Simulation summary

formula & functional & result \\
\hline
CH2CNCCH on the Co/Si-terminated (110) surface of CoSi2 & rev-vdW-DF2 & shortest C–Si bond length between adsorbate and surface 1.90 Å; shortest C–Co bond length between adsorbate and surface 2.00 Å; shortest N–Si bond length between adsorbate and surface 1.91 Å; C-H bond length of the adsorbed species 1.09 Å; longest C–C bond in the adsorbed species 1.45 Å; longest C-N bond length in the adsorbate 1.45 Å \\
cyclo[C(CHCH)CHCHCHCH] adsorbate on Ni/Si-terminated NiSi(010), Miller indices for b < a < c & rev-vdW-DF2 & shortest C–Si bond length between adsorbate and surface 1.87 Å; shortest C–Ni bond length between adsorbate and surface 2.11 Å; longest C–C bond in the adsorbed species 1.56 Å \\